Cu2SiTe3 [Cc, monoclinic] / perturbation theory (r2SCAN) / clamped-ion permittivity ε_∞ used for AMSET transport calculations: 14.4